First-principles data

Formula  Space group  System  Method  Remark  Result
Ti4Bi2Sb5As  Amm2  -2.4% biaxial strain in the (010) plane  r2SCAN  -  lowest optical phonon at the zone centre (negative if imaginary) 60.76 cm⁻¹
Fr6H2BrCl3  Cm  under biaxial strain of -3% in the (100) plane  r2SCAN  -  lowest optical phonon at the zone centre (negative if imaginary) 19.87 cm⁻¹; mean electronic relative permittivity 2.668; long-wavelength refractive index (mean over directions) 1.633
TiV2C  Cmcm  -  r2SCAN  -  lowest optical phonon at the zone centre (negative if imaginary) 187.5 cm⁻¹
YRuZn  P-6m2  -  PBEsol  -  lowest optical phonon at the zone centre (negative if imaginary) 103.4 cm⁻¹
Co2PdSi2  P4/mbm  -  SevenNet-0 (machine-learned potential)  -  lowest optical phonon at the zone centre (negative if imaginary) 71.80 cm⁻¹
YPdZn4  R3m  -  MACE-MPA-0 (machine-learned potential)  -  lowest optical phonon at the zone centre (negative if imaginary) 71.67 cm⁻¹
LiBiOSe  P4/nmm  -  PBEsol  -  lowest optical phonon at the zone centre (negative if imaginary) 48.89 cm⁻¹; mean electronic relative permittivity 8.937; long-wavelength refractive index (mean over directions) 2.990
HgCd4STe4  R3m  under biaxial strain of +1.6% in the (0001) plane  r2SCAN  -  lowest optical phonon at the zone centre (negative if imaginary) 17.99 cm⁻¹
Pb3SnO6  R-3  -  r2SCAN  -  lowest optical phonon at the zone centre (negative if imaginary) 65.08 cm⁻¹; mean electronic relative permittivity 6.453; long-wavelength refractive index (mean over directions) 2.540
MgHfSiO5  Cc  -  MACE-MPA-0 (machine-learned potential)  -  lowest optical phonon at the zone centre (negative if imaginary) 96.92 cm⁻¹
BaNiZnAl2  I4mm  -  HSE06  -  lowest optical phonon at the zone centre (negative if imaginary) 91.19 cm⁻¹
CaMo2O5  P2_1/m  under biaxial strain of -1.5% in the (100) plane  PBEsol  doubtful: it relaxed to a cell whose proportions differ from the given one's by over 8%  lowest optical phonon at the zone centre (negative if imaginary) -105.7 cm⁻¹